Calculated properties

formula  space group  case  functional  ΔH_f [eV atom⁻¹]
LaPt₂Si  Amm2  -  r2SCAN  -1.17
LiBeBN₂  I4̄m2  -  r2SCAN+rVV10  -0.98
Ta₄IrB₄  C2/m  -  PBE  -0.75
MgMn₂P₂  P3̄m1  -  r2SCAN+rVV10  -0.64
Nb₄O₅Cl₈  C2  -  r2SCAN+rVV10  -2.17
NaTaO₂  P6₃/mmc  -  r2SCAN  -2.44
double perovskite Ca₂CrWO₆  -  -  r2SCAN+U  -2.79
GeCF₈  F4̄3m  -  r2SCAN+D4  -2.26
LiTl₂BiF₆  Fm3̄m  -  r2SCAN  -2.40
Cs₄NiAg₂O₂  P4₂/mmc  -  PBE  -0.57
CaFeO₂Cl  C2/m  -  r2SCAN+U  -2.37
LaNiIr₄  Cmmm  -  r2SCAN  -0.31
CsPtSn  P4̄3m  -  r2SCAN  -0.16
BaPd₅H₆  P3m1  -  r2SCAN  -0.28
CsBaGaBi₂  Ima2  -  r2SCAN+rVV10  -0.66
Cs₃Cr₂F₁₂  Cm  -  r2SCAN+U  -2.80
Li₂MgTiO₄  I4̄m2  -  r2SCAN  -2.87
ZnFe₃O₆  R3̄  -  r2SCAN+U  -1.54
KZrH₅  P4/n  no spin  PBE  -0.32
GeCH₆  R3  -  r2SCAN+D4  -0.04
SmCd₃  P6₃/mmc  -  r2SCAN  -0.29
TlNiF6  P-1  -  r2SCAN+U  -1.91
KCuFeF₆  P4/nmm  -  r2SCAN+U  -2.48
TaV₂C₂P  P6₃/mmc  no spin  r2SCAN  -0.72